{"formula": "TiPd", "case": "(100) film, about 11 Å thick", "xc": "r²SCAN", "electronic DOS in a window of about ±0.2 eV centered on the Fermi energy [states/eV per atom]": 1.209}
{"formula": "In3Se4(110) surface", "sg": "C2/m", "case": "film thickness 3.8 Å", "xc": "PBEsol", "remark": "doubtful: a missing or small moment may come from starting with too little spin, or none", "electronic DOS in a window of about ±0.2 eV centered on the Fermi energy [states/eV per atom]": 0.794}
{"formula": "AlFe2(0001) surface", "sg": "P-3m1", "case": "film thickness 12.7 Å", "xc": "r²SCAN", "electronic DOS in a window of about ±0.2 eV centered on the Fermi energy [states/eV per atom]": 0.591, "degree of spin polarisation around EF [%]": -34.38, "largest local magnetic moment (spin contribution) [μ_B]": 2.775, "element-resolved orbital moment for the most magnetic element [μ_B]": 0.045}
{"formula": "Pt2IrB2", "sg": "C2/m", "xc": "WC", "electronic DOS in a window of about ±0.2 eV centered on the Fermi energy [states/eV per atom]": 0.308}